Simulation summary

hydroxylated monoclinic HfO2(-111), with 2.3 terminal OH and 2.3 bridging OH per nm², after adding 6.1 HF per nm², one impact of a neutral 25 eV Ar atom, incident normal to the surface, aimed at a point 0.1 Å from the highest Hf atom, on a line 1.56 Å from H 0.9 Å above the top and 1.62 Å from H 0.8 Å above the top, slab at 0 K, depths below the host's highest atom, with negative values above it; r2SCAN molecular dynamics (remark: the total energy wasn't well conserved; one trajectory, not a mean); slab kinetic energy at 42.8 fs: 16.05 eV; slab kinetic energy at 58.7 fs: 16.40 eV; slab kinetic energy at 96.1 fs: 9.53 eV; slab kinetic energy at 160.9 fs: 8.11 eV; slab kinetic energy at 282.1 fs: 7.96 eV; slab kinetic energy at 362.7 fs: 6.46 eV
Si(100)-2×1 fully covered by H-Si-Si-H dimers, one impact of a neutral 50 eV Ar atom, 75° off-normal incidence, trajectory 1.61 Å from H sitting 1.4 Å above the top and 0.75 Å from H sitting 1.4 Å above the top, 0 K substrate, depths referenced to the uppermost host atom, positive downward, negative above it; r2SCAN molecular dynamics (remark: one trajectory, not a mean); slab kinetic energy at 25.9 fs: 0.00 eV; slab kinetic energy at 30.1 fs: 0.00 eV; slab kinetic energy at 64.7 fs: 3.24 eV; slab kinetic energy at 91.2 fs: 4.58 eV; slab kinetic energy at 96.9 fs: 5.48 eV; slab kinetic energy at 137.1 fs: 3.45 eV
amorphous SiO2 surface with a free OH density of 1.4 nm⁻², one impact of a neutral 25 eV H atom, θ = 0° from the surface normal, impact parameter b = 0.34 Å (O, depth 0.6 Å) and 1.46 Å (Si, depth 1.2 Å), T_slab = 0 K, depth = 0 at the topmost host atom, negative above; r2SCAN molecular dynamics (remark: one trajectory, not a mean; a learned potential made the glass); slab kinetic energy at 5.2 fs: 2.52 eV; slab kinetic energy at 6.2 fs: 2.57 eV; slab kinetic energy at 15.8 fs: 1.60 eV; slab kinetic energy at 26.4 fs: 2.15 eV; slab kinetic energy at 37.8 fs: 1.97 eV; slab kinetic energy at 48 fs: 2.25 eV